First-principles data

| Compound | Symmetry | Theory | Result |
|---|---|---|---|
| AlGaNAs | P3m1 | r²SCAN | a 3.583 Å; c 5.948 Å; crystal density 4.662 g cm⁻³; mean distance to the closest neighbouring atom 2.058 Å; minimum distance from Al to its nearest neighbors 1.876 Å; longest Al–X distance (X = first-shell neighbor) 1.876 Å |
| ordered CdSe0.5Te0.5 | R3m | r²SCAN | a 4.490 Å; c 22.00 Å; crystal density 5.596 g cm⁻³; mean distance to the closest neighbouring atom 2.704 Å; minimum distance from Se to its nearest neighbors 2.655 Å; longest Se–X distance (X = first-shell neighbor) 2.709 Å |